Computed values

At the CCSD(T) with measured sublimation enthalpies level, the reaction Ni(dmap)2(g) + 2 Al(C2H5)3(g) → Ni(s) + 2 Al(C2H5)2(dmap)(g) + 2 C2H4(g) + H2(g) (dmap: 1-dimethylamino-2-propoxide) shows a Δ_rH(298 K) of -2.33 eV.

According to ωB97M-V with measured sublimation enthalpies, the reaction RhCp(CO)2(g) + 29/6 O3(g) → Rh(s) + 7 CO2(g) + 5/2 H2O(g) (remark: this method missed its lab check) has a Δ_rH(298 K) of -42.07 eV.

According to ωB97M-V with measured sublimation enthalpies, the reaction W(CH3)6(g) + 3 CH3CH(CH3)OH(g) → W(s) + 3 CH3C(CH3)O(g) + 6 CH4(g) (remark: this method missed its lab check) has a Δ_rH(298 K) of -5.77 eV.

At the ωB97M-V with measured sublimation enthalpies level, the reaction MoO2(acac)2(g) + 1/2 CH3OH(g) → Mo(s) + 13/2 CO(g) + 4 CH4(g) (acac: acetylacetonate) (remark: this method missed its lab check) shows a Δ_rH(298 K) of 2.74 eV.

According to ωB97M(2) with measured sublimation enthalpies, the reaction Ir(acac)(CO)2(g) + 27/2 O3(g) → Ir(s) + 7 CO2(g) + 27/2 O2(g) + 7/2 H2O(g) (acac: acetylacetonate) (remark: the same calculation in ωB97M-V missed its lab check) has a Δ_rH(298 K) of -54.29 eV.